DFT results

tetragonal ordered Mg0.5Cd0.25Hg0.25Te in I-4 was studied in r²SCAN, where its density equals 5.239 g/cm³, its mean distance to the nearest neighbour equals 2.808 Å, its lattice constant a equals 6.505 Å, its lattice constant c equals 13.06 Å and its mean distance from the Te site to its 4 nearest neighbours equals 2.821 Å.
Within r²SCAN, trigonal RuCu4Al3 in P3m1 is found to have a density of 6.859 g/cm³, a mean distance to the nearest neighbour of 2.535 Å, a lattice constant a of 2.727 Å, a lattice constant c of 16.39 Å and a mean distance from the Ru site to its 12 nearest neighbours of 2.651 Å.